Al$_{8}$Cd$_{2}$PtNi in P2/m, No. 10 was studied in PBEsol, where its DOS within ~0.4 eV of E$_{F}$ equals 0.312 states/eV per atom.
Within PBE, IrTiO$_{4}$ in P$\bar{4}$2$_{1}$m, No. 113 is found to have a DOS within ~0.4 eV of E$_{F}$ of 0.369 states/eV per atom.
A neutral Cu-on-Bi antisite in BiCu in P63/mmc (32-atom cell) was studied in PBEsol, where its DOS within ~0.4 eV of E$_{F}$ equals 0.393 states/eV per atom.
A neutral aluminum vacancy defect (site 1 of 3) in Al$_{5}$W in P6$_{3}$22, No. 182 (36-atom cell) was studied in PBEsol, where its DOS within ~0.4 eV of E$_{F}$ equals 0.266 states/eV per atom.